N(CH<sub>3</sub>)<sub>2</sub>/IrSi(011), Si-terminated (axes b < a < c), surface cell area 1.57 nm² / RPBE//rev-vdW-DF2 (remark: not checked against measurements) / adlayer formation energy per adsorbate at 4.4 nm⁻², from CH<sub>4</sub>(g), NH<sub>3</sub>(g) and H<sub>2</sub>(g) 2.03 eV / adlayer formation energy per adsorbate at 5.1 nm⁻², from CH<sub>4</sub>(g), NH<sub>3</sub>(g) and H<sub>2</sub>(g) 2.20 eV
adlayer of CH on the Al-terminated (110) surface of Al<sub>3</sub>Ti, surface cell area 1.4 nm² / rev-vdW-DF2 (remark: not checked against measurements; the surface itself rearranges) / integral formation energy per adsorbate at 8.6 nm⁻², CH<sub>4</sub>(g)/H<sub>2</sub>(g) references 1.49 eV
Al/Ir-terminated IrAl(110) with an adlayer of N atoms, surface cell area 1.02 nm² / rev-vdW-DF2 (remark: not checked against measurements; the surface itself rearranges; lies above a mixture of thinner and denser layers in rev-vdW-DF2) / ΔE<sub>f</sub> per adsorbate at 7.8 nm^-2 vs. N<sub>2</sub>(g), mean 0.26 eV / ΔE<sub>f</sub> per adsorbate at 9.8 nm^-2 vs. N<sub>2</sub>(g), mean 0.30 eV
adlayer of NiCp on Ni-terminated δ-Ni2Si(100) (axes b < a < c), surface cell area 1.57 nm² / rev-vdW-DF2 (remark: not checked against measurements) / integral formation energy per adsorbate at 0.6 nm⁻², Ni(s)/CH<sub>4</sub>(g)/H<sub>2</sub>(g) references 4.17 eV / integral formation energy per adsorbate at 1.3 nm⁻², Ni(s)/CH<sub>4</sub>(g)/H<sub>2</sub>(g) references 4.18 eV / integral formation energy per adsorbate at 2.5 nm⁻², Ni(s)/CH<sub>4</sub>(g)/H<sub>2</sub>(g) references 4.54 eV / integral formation energy per adsorbate at 3.2 nm⁻², Ni(s)/CH<sub>4</sub>(g)/H<sub>2</sub>(g) references 4.70 eV / integral formation energy per adsorbate at 3.8 nm⁻², Ni(s)/CH<sub>4</sub>(g)/H<sub>2</sub>(g) references 5.05 eV / integral formation energy per adsorbate at 4.5 nm⁻², Ni(s)/CH<sub>4</sub>(g)/H<sub>2</sub>(g) references 5.31 eV